Q: What does HSE06 give for Si on Ge's site next to interstitial H in diamond-cubic Ge (space group Fd-3m) (at the measured lattice, charge -1, C3v symmetry, local vibrational mode: the 3rd highest of 3, 2-fold degenerate) (remark: the cell may be too small)?
A: The harmonic wavenumber for a supercell of 64 lattice sites with single-k-point sampling is 416 cm⁻¹.

Q: What does r²SCAN give for the Li(Ga)–Sn(Ga) complex in GaN (charge 0, C1 symmetry, local vibrational mode: the highest of 5, mostly of atoms other than the defect's Li, in a phonon gap) (remark: its lab check passed, but had no case like this)?
A: The wave number within the harmonic approximation is 503 cm⁻¹.

Q: What does r2SCAN+rVV10 give for the band of the bend of OH bonded to two Hf (the 4th highest in wavenumber of 4 such; one mode per cell) at the reacting site after the step O-H* + SiMe3(NMe2) → O-SiMe3* + HNMe2 on hydroxylated m-HfO2(-111) (2.3 terminal OH and 2.3 μ-OH per nm²) (lateral cell size 1.3 nm²) (remark: such values missed their lab check in r2SCAN+rVV10; the product may have lower forms)?
A: The wave number (harmonic) is 732 cm⁻¹ and the harmonic freq. (deuterated, H → D) is 538 cm⁻¹.

Q: What does RPBE at r2SCAN's lattice give for As on Si's site next to C on O's site in α-quartz SiO2 (space group P3221) (charge 0, C1 symmetry, local vibrational mode: the 2nd highest of 2, an asymmetric Si-C-As stretch, in a phonon gap) (remark: its lab check passed, but had no case like this; may lie within the host's longitudinal optical band)?
A: The wave number within the harmonic approximation is 889 cm⁻¹.

Task: estimate the PBEsol at r2SCAN's lattice result for Bi on Si's site next to C on Si's site in diamond cubic Si (space group Fd-3m) (charge -1, Cs but nearly C3v symmetry, local vibrational mode: the 2nd highest of 2).
Answer: harmonic wavenumber for a supercell of 64 lattice sites with single-k-point sampling 687 cm⁻¹

Q: What does r2SCAN+rVV10 give for the band of the bend of OH bonded to two Al (2 modes per cell) at the reacting site after the step O-H* + SiH2Cl2 → O-SiH2Cl* + HCl on hydroxylated alpha-Al2O3 (0001) carrying 15.3 × 10¹⁴ bridging OH/cm² (lateral cell size 1.4 nm²) (remark: such values missed their lab check in r2SCAN+rVV10; the product may have lower forms; less sure, as it couples to atoms that were held)?
A: The intensity-weighted mean harmonic frequency is 854 cm⁻¹ and the harmonic freq. (deuterated, H → D) is 664 cm⁻¹.

Task: estimate the PBEsol at r2SCAN's lattice result for the In(Sn)–H(i) complex in rutile SnO2 (charge 0, C1 symmetry, local vibrational mode: the 3rd highest of 3, a bend or wag of H across its bond to O) (remark: may lie within the host's longitudinal optical band).
Answer: wave number within the harmonic approximation 824 cm⁻¹

Q: What does HSE06 at r2SCAN's lattice give for the H(i)–O(i) complex in zinc-blende SiGe (an ordered alloy, charge -1, Cs symmetry, local vibrational mode: the highest of 8, mainly a stretch of Si-H) (remark: rough, as the stretch pulls hard on its neighbours)?
A: The harmonic wavenumber for a supercell of 64 lattice sites with single-k-point sampling is 1530 cm⁻¹.

Q: What does r²SCAN give for interstitial H next to interstitial N in 4H-SiC (space group P63mc) (4H polytype, charge 0, Cs symmetry, local vibrational mode: the 7th highest of 8, in a phonon gap) (remark: its lab check passed, but had no case like this)?
A: The wave number within the harmonic approximation is 693 cm⁻¹ and the harmonic vibrational frequency with the defect's ¹⁴N replaced by ¹⁵N is 691 cm⁻¹.

Q: What does ωB97X-D3(BJ) give for gaseous CoOF2⁺ (triplet, cation of: difluorooxocobalt) (remark: lacks the spin-orbit correction)?
A: The ω_harm (mode 1 of 6, numbered by increasing wavenumber) is 75 cm⁻¹, the ω_harm (mode 2 of 6, numbered by increasing wavenumber) is 98 cm⁻¹, the ω_harm (mode 3 of 6, numbered by increasing wavenumber) is 137 cm⁻¹, the ω_harm (mode 4 of 6, numbered by increasing wavenumber) is 274 cm⁻¹, the ω_harm (mode 5 of 6, numbered by increasing wavenumber) is 737 cm⁻¹ and the ω_harm (mode 6 of 6, numbered by increasing wavenumber) is 881 cm⁻¹.

Q: What does rev-vdW-DF2 give for the band of the bend of NH bonded to three Al (the 2nd highest in wavenumber of 4 such; one mode per cell) at the reacting site after the step N-H* + SiMe3(NMe2) → N-SiMe3* + HNMe2 on AlN(10-10), with one NH2 on each top Al and one H on each top N (0.9 nm² cell) (remark: the product may have lower forms)?
A: The wave number (harmonic) is 965 cm⁻¹.

Task: estimate the ωB97X-D3(BJ) result for gaseous ReCl3⁺ (quartet, cation of: rhenium trichloride).
Answer: ω_harm (mode 1 of 6, numbered by increasing wavenumber) 70 cm⁻¹, ω_harm (mode 2 of 6, numbered by increasing wavenumber) 116 cm⁻¹, ω_harm (mode 3 of 6, numbered by increasing wavenumber) 117 cm⁻¹, ω_harm (mode 4 of 6, numbered by increasing wavenumber) 473 cm⁻¹, ω_harm (mode 5 of 6, numbered by increasing wavenumber) 500 cm⁻¹ and ω_harm (mode 6 of 6, numbered by increasing wavenumber) 500 cm⁻¹

Task: estimate the HSE06 at r2SCAN's lattice result for C(O) in HfZrO4 (space group #7) (polar orthorhombic phase, Hf and Zr in alternate (001) planes, charge +2, at a 4-fold site of O, C1 symmetry, local vibrational mode: the highest of 2, mainly a stretch of O-C) (remark: its lab check passed, but had no case like this).
Answer: wave number within the harmonic approximation 918 cm⁻¹

Task: estimate the rev-vdW-DF2 result for the band of the O-H stretch of OH bonded to two Zr (one mode per cell) at the reacting site before the step O-H* + SiMe3(NMe2) → O-SiMe3* + HNMe2 on hydroxylated monoclinic ZrO2(-111), with 4.5 bridging OH per nm² (1.3 nm² cell) (remark: such values missed their lab check in r2SCAN+rVV10).
Answer: wave number (harmonic) 3652 cm⁻¹

Task: estimate the RPBE at r2SCAN's lattice result for C on O's site in beta-Ga2O3 (space group C2/m) (charge +4, at a 4-fold site of Ga and a 3-fold site of O, C1 symmetry, local vibrational mode: the 3rd highest of 3 found about its light atoms, mostly of atoms other than the defect's C) (remark: its lab check passed, but had no case like this; further local modes may be missing).
Answer: harmonic wavenumber for a supercell of 80 lattice sites with single-k-point sampling 1035 cm⁻¹

Q: What does r²SCAN give for H(i) in cubic In2O3 (charge +1, C1 symmetry, local vibrational mode: the 4th highest of 4, mostly of atoms other than the defect's H, in a phonon gap) (remark: its lab check passed, but had no case like this)?
A: The wave number within the harmonic approximation is 282 cm⁻¹ and the harmonic vibrational frequency with ¹⁸O substituted for ¹⁶O at an O site 0.99 Å from the defect H atom is 272 cm⁻¹.